Computed values

HfNb₅Pd₂ in Immm
functional: r2SCAN
maximum distance from Pd to its first-shell neighbors: 3.108 Å

Ti₅Pd in Cmmm, +2% uniaxial strain along [100]
functional: r2SCAN
maximum distance from Pd to its first-shell neighbors: 2.757 Å
mean strain normal to the load axis: -0.771 %

Sr₃PdAs₄ in Immm
functional: r2SCAN
maximum distance from Pd to its first-shell neighbors: 2.507 Å

Pd₄Au in Immm, +0.5% biaxial strain in the (010) plane
functional: r2SCAN
maximum distance from Pd to its first-shell neighbors: 2.898 Å
out-of-plane strain normal to (010): -0.858 %